crystal & space group & system & method & remark & result \\
\hline
Ta-Ti-W-Mo compound TaTi$_2$WMo$_2$ & P4/mmm & - & r2SCAN+SOC & - & electronic DOS in a window of about ±0.4 eV centered on the Fermi energy 1.269 states/eV per atom; E$_{mix}$ (ref. TaW$_3$Mo$_2$ and TaTi$_3$Mo$_2$, both P4/mmm) 45.84 meV atom⁻¹ \\
ordered CdSe$_{0.5}$Te$_{0.5}$ & I-42d & (110) face, 6.7 Å thick film & PBEsol & - & E$_{surf}$ 0.32 J/m² \\
cesium sulfide (CsS$_3$) & P-1 & (010) face, 9.1 Å thick film & rSCAN & doubtful: it includes the strain energy of another functional's geometry & E$_{surf}$ 0.09 J/m² \\
indium sulphide (In$_2$S$_3$) & R-3c & (11-20) face, 6.6 Å thick film & HSE06 & - & ionization potential (IP) 6.82 eV \\
Ni2Zn2Ge & P-3m1 & - & MACE-MPA-0 (machine-learned potential) & without LO-TO splitting & top zone-centre optical mode 239 cm^-1 \\
ordered MgSb$_{0.5}$As$_{1.5}$ & Cmc2$_1$ & - & HLE17 & - & median optical excitation energy 3.500 eV \\
Mn-Pd-Cu compound MnPd$_{14}$Cu & P4/mmm & neutral Pd vacancy (V$_\text{Pd}$) (site 2 of 5), 32 atoms per supercell & PBEsol & - & electronic DOS in a window of about ±0.4 eV centered on the Fermi energy 1.322 states/eV per atom; DOS spin polarization near E$_F$ 3.50 %; net spin magnetization integrated over the cell 11.63 μB; highest spin moment of any atom 3.964 μB \\
Mg4Sc6HfZr & I4/mmm & - & r2SCAN & - & electronic DOS in a window of about ±0.4 eV centered on the Fermi energy 0.999 states/eV per atom; polycrystalline shear modulus in the Voigt-Reuss-Hill approximation 35.86 GPa; Young's modulus E in the Hill approximation 89.06 GPa; E$_{mix}$ (ref. Mg$_2$Sc$_3$Hf and Mg$_2$Sc$_3$Zr, both P4/mmm) 0.438 meV atom⁻¹; Poisson's ratio from the Hill-averaged bulk and shear moduli 0.242; speed of sound (longitudinal, polycrystalline) 5.305 km/s \\
laurionite-type BaHOI & - & Cs-for-Ba substitution (Cs$_\text{Ba}$), 12.5% Cs substitution & r2SCAN & - & unit cell dimension a 7.924 Å; cell parameter along the b axis 4.582 Å; lattice parameter c 11.52 Å; average nearest-neighbor distance at the 3-coordinate dopant site 3.007 Å; relative change in volume per atom 2.771 % \\
A15 Mo$_3$Sn & Pm-3n & As-for-Sn substitution (As$_\text{Sn}$), 12.5% As substitution & PBEsol & - & electronic DOS in a window of about ±0.4 eV centered on the Fermi energy 0.575 states/eV per atom \\
Zr-Ru-In compound ZrRuIn & Cmcm & (001) face, 11.0 Å thick film & PET-OMat-S (machine-learned potential) & - & E$_{surf}$ 1.36 J/m² \\
BaCu & R-3m & (11-20) surface, 4.4 Å film & HSE06 & - & electronic DOS in a window of about ±0.2 eV centered on the Fermi energy 0.518 states/eV per atom \\
ordered CdS$_{0.5}$Te$_{0.5}$ & R3m & (11-20) face, 4.4 Å thick film & WC & - & ionization potential (IP) 5.67 eV \\
Zr-Pb compound Zr$_5$Pb$_3$ & P6$_3$/mcm & Ti-for-Zr substitution (Ti$_\text{Zr}$) (8-fold site), site fraction 1/20 & PBEsol & - & electronic DOS in a window of about ±0.4 eV centered on the Fermi energy 0.729 states/eV per atom \\
γ-TiAl & P4/mmm & Fe substituting for Al, 25% Fe & HSE06 & doubtful: the cells may be in different spin or electronic states, so their differences needn't come from the stated change & electronic DOS in a window of about ±0.4 eV centered on the Fermi energy 0.392 states/eV per atom \\
V-Ga-Al compound V$_5$GaAl$_2$ & I4/mmm & - & PBEsol & without LO-TO splitting & top zone-centre optical mode 424 cm^-1 \\